First-principles data

With DFT-LDA, we obtain for the monoclinic Fe2CoNi(010) surface [Cm, monoclinic] (film 5.0 angstroms in thickness) (remark: doubtful: it includes the strain energy of another functional's geometry) a surface energy σ of 3.20 J m-2. Calculations on Fe_i[0] in rhombohedral Cr3FeO6 [R3, rhombohedral] (cell size N_atoms = 40) with DFT (PBE) yield a displacement d_max of the most displaced host atom of 0.371 angstrom. With DFT (PBEsol), we obtain for the hexagonal NiCu(11-20) surface [P-6m2, hexagonal] (film 3.7 angstroms in thickness) a mean distance to the closest neighbouring atom of 2.363 angstrom, a geometric slab thickness excluding atomic radii of 2.419 angstrom and a minimum interatomic distance of 2.248 angstrom. With DFT (PBEsol), we obtain for V_Ge[0] (site 1 of 3) in trigonal Ge3Si5 [P3m1, trigonal] (cell size N_atoms = 32) a mean outward displacement of first-shell atoms from the defect site of -0.172 angstrom and a displacement d_max of the most displaced host atom of 0.303 angstrom. With revTPSS, we obtain for orthorhombic SiGe [Iba2, orthorhombic] a density of states within about 0.4 eV of the Fermi energy of 0.145 states/eV per atom. With MACE-MPA-0 (machine-learned potential), we obtain for orthorhombic Ta2V2C3N [Fmm2, orthorhombic] a bulk modulus B0 of 291 GPa. With DFT (PBEsol), we obtain for cubic B4SbAs3 [P-43m, cubic] (remark: doubtful: it includes the strain energy of another functional's geometry) an E_mix (ref. BAs and BSb, both F-43m) of 50.20 meV/atom. Calculations on the monoclinic AgAl5(100) surface [C2/m, monoclinic] (film 7.0 angstroms in thickness) with optB86b-vdW yield a density of states within about 0.2 eV of the Fermi energy of 0.490 states/eV per atom. Calculations on the trigonal La2YLuO6(11-20) surface [P3m1, trigonal] (film 5.7 angstroms in thickness) with WC yield an electron affinity χ of 0.71 eV. With r2SCAN meta-GGA, we obtain for the rhombohedral LaCuO3(11-20) surface [R-3c, rhombohedral] (film 8.2 angstroms in thickness) (remark: doubtful: it includes the strain energy of another functional's geometry) a surface energy σ of 1.05 J m-2. Calculations on tetragonal AlGaAs2 [P-4m2, tetragonal] with DFT (PBE) yield a lattice constant a of 4.072 angstrom, a c of 11.48 angstrom, a ρ of 4.304 g cm⁻³, a mean distance to the closest neighbouring atom of 2.487 angstrom and a minimum interatomic distance of 2.483 angstrom. Calculations on cubic V3MoCo4Si4 [P-43m, cubic] with DFT (PBE) yield a formation energy of -0.48 eV per atom. With DFT-LDA, we obtain for V_Ga[0] in a sheet of GaS (cell size N_atoms = 36) a largest single-site spin moment (m_max) of 0.265 μ_B. Calculations on V_O[0] (next to 1 Ti) in monoclinic Hf2ZrTiO8 [Pm, monoclinic] (vs. pure elements, 24 atoms/cell) with r2SCAN+D3(BJ)-ATM (remark: doubtful: it includes the strain energy of another functional's geometry) yield a formation enthalpy of 6.07 eV. Calculations on the trigonal LuF3(11-20) surface [P-3m1, trigonal] (film 5.8 angstroms in thickness) with WC yield a calculated energy gap of 6.46 eV. Calculations on the (11-20) surface of GaAlP2 [P3m1] (3.8 Å film) with DFT (PBEsol) yield an electron affinity χ of 3.87 eV. With DFT (PBEsol), we obtain for P_Ge (site 4 of 4) in trigonal Si3Ge2Sn [P3m1, trigonal] (on 1 of 12 sublattice sites) a lattice constant a of 4.031 angstrom, a c of 19.67 angstrom, a ⟨d⟩ from the doped site to its 4 NNs of 2.449 angstrom and a per-atom volume change ΔV/V0 of -0.382 %. Calculations on In [Fm-3m] with optB86b-vdW yield a density of states within about 0.4 eV of the Fermi energy of 0.446 states/eV per atom. Calculations on rhombohedral Li2SbNbO6 [R3, rhombohedral] with PBE+rVV10L yield a calculated energy gap of 2.65 eV. With DFT (PBEsol), we obtain for As_Ge (site 1 of 5) in monoclinic Mo4Ge5Si3 [Pm, monoclinic] (10% As-doped) a lattice constant a of 6.255 angstrom, a lattice parameter b of 3.379 angstrom, a c of 8.490 angstrom, a ⟨d⟩ from the doped site to its 10 NNs of 2.759 angstrom and a per-atom volume change ΔV/V0 of 0.132 %. Calculations on skippenite (Bi2Se2Te) [R-3m, rhombohedral] with DFT (PBE) (remark: doubtful: it includes the strain energy of another functional's geometry) yield a formation energy of -0.30 eV per atom. When it is measured, the formation enthalpy is -0.265 eV/atom. With DFT (PBE), we obtain for Cd substituting for In (site 4 of 4) in In2AlSb3 [P3m1] (1 in 12) (remark: doubtful: it includes the strain energy of another functional's geometry) a substitution energy E_sub of 0.37 eV. Calculations on orthorhombic Sn4SiCGe4 [Imm2, orthorhombic] with PET-OMat-S (machine-learned potential) yield a highest Γ-point phonon frequency of the simulation cell of 497.8 1/cm. With PBE+D3(BJ), we obtain for N substituting for S (site 1 of 3) in Sn2S3Se [P3m1] (1 in 12) a cell spin magnetic moment of 0.989 μ_B and a largest single-site spin moment (m_max) of 0.489 μ_B. With HSE03, we obtain for the (010) surface of Al2InGa3Sb6 [Cm] (13.1 Å film) a calculated Eg (direct) of 1.207 eV. With HSE06@PBE, we obtain for BiSeI [Pnma] a calculated maximum bandgap in the neighbourhood of the Fermi energy of 2.197 eV and a calculated HOMO-LUMO energy gap ΔEHL of 2.197 eV. In the lab, it shows an optical gap of 1.32 eV (light polarised E perpendicular to c). With DFT (PBE), we obtain for rhombohedral Li2MgC2O6 [R-3, rhombohedral] (remark: doubtful) a mean nearest-neighbour (NN) distance of lithium for a coordination number of 6 of 2.351 angstrom. Calculations on In_Ga[0] (site 2 of 4) in monoclinic InGa4As5 [Cm, monoclinic] (cell size N_atoms = 30) with DFT (PBE) yield a calculated HOMO-LUMO energy gap ΔEHL of 0.000 eV. Calculations on the epsilon-Ni3N(11-20) surface (film 9.2 angstroms in thickness) with DFT (PBE) yield a mean distance to the closest neighbouring atom of 1.852 angstrom, a geometric slab thickness excluding atomic radii of 8.116 angstrom and a minimum interatomic distance of 1.792 angstrom. With PET-OMAD-S (machine-learned potential), we obtain for the (10-10) surface of WN [P63mc] (10.0 Å film) a surface energy σ of 1.26 J m-2. With rev-vdW-DF2, we obtain for a 2D sheet of orthorhombic InCr3O4Cl4 [Fmm2, orthorhombic] (2L) an electron effective mass of 1.01 m0. Calculations on a neutral N interstitial in TaNbC2 [P-3m1] (32-atom cell, from the pure elements) with DFT (PBEsol) yield a formation enthalpy of 2.34 eV.